formula  symmetry  functional  result
Zr<sub>4</sub>PtZn  Cmmm  r²SCAN  density 8.552 g/cm³; mean distance to the nearest neighbour 2.908 Å; lattice constant a 4.599 Å; lattice constant c 4.630 Å; mean distance from the Zr site to its 12 nearest neighbours 3.108 Å
As2SO6  C2/c  r²SCAN  density 3.714 g/cm³; mean distance to the nearest neighbour 1.624 Å; lattice constant a 12.72 Å; β of the conventional cell 115.7 °; mean distance from the As site to its 8 nearest neighbours 2.534 Å
Ag<sub>3</sub>InGa<sub>2</sub>Te<sub>6</sub>  C2  r²SCAN  density 5.850 g/cm³; mean distance to the nearest neighbour 2.700 Å; lattice constant a 14.51 Å; lattice constant b 6.228 Å; lattice constant c 9.044 Å; β of the conventional cell 111.0 °
TiTaWGa  F-43m  r²SCAN  density 12.39 g/cm³; mean distance to the nearest neighbour 2.759 Å; lattice constant a 6.372 Å; mean distance from the Ga site to its 8 nearest neighbours 2.759 Å
Ti<sub>4</sub>ZnInO<sub>2</sub>  P-6m2  r²SCAN  density 6.175 g/cm³; mean distance to the nearest neighbour 2.290 Å; lattice constant a 3.016 Å; lattice constant c 13.78 Å; mean distance from the O site to its 6 nearest neighbours 2.107 Å
SrMg<sub>2</sub>PtZn  I4mm  r²SCAN  density 5.765 g/cm³; mean distance to the nearest neighbour 2.755 Å; lattice constant a 4.361 Å; lattice constant c 12.02 Å; mean distance from the Zn site to its 5 nearest neighbours 2.819 Å
Rh4Ni2AlIn5  I4/mmm  r²SCAN  density 10.08 g/cm³; mean distance to the nearest neighbour 2.689 Å; lattice constant a 4.380 Å; lattice constant c 19.41 Å; mean distance from the Rh site to its 14 nearest neighbours 2.905 Å
ScZrO  P4/nmm  r²SCAN  density 5.525 g/cm³; mean distance to the nearest neighbour 2.314 Å; lattice constant a 3.127 Å; lattice constant c 9.356 Å; mean distance from the Zr site to its first shell of neighbours 2.523 Å
Cs<sub>2</sub>KNb<sub>3</sub>O<sub>9</sub>  P3m1  r²SCAN  density 5.553 g/cm³; mean distance to the nearest neighbour 2.065 Å; lattice constant a 5.887 Å; lattice constant c 7.248 Å; mean distance from K to its 12 nearest neighbours 2.933 Å; mean distance from Cs to its 12 nearest neighbours 2.964 Å
CsC<sub>2</sub>N<sub>2</sub>Br  R-3m  GGA-PBEsol  density 2.208 g/cm³; mean distance to the nearest neighbour 1.663 Å; lattice constant a 4.940 Å; lattice constant c 28.27 Å; mean distance from the Cs site to its 6 nearest neighbours 3.196 Å
KRb₃S₄Tl₄  P3m1  r²SCAN  density 5.070 g/cm³; mean distance to the nearest neighbour 2.963 Å; lattice constant a 8.636 Å; lattice constant c 6.294 Å; mean distance from Rb to its 3 nearest neighbours 3.198 Å; mean distance from K to its 3 nearest neighbours 3.075 Å
BaMgYWO<sub>6</sub>  Cm  r²SCAN  density 6.620 g/cm³; mean distance to the nearest neighbour 2.069 Å; lattice constant a 9.595 Å; lattice constant b 5.990 Å; lattice constant c 5.627 Å; β of the conventional cell 124.6 °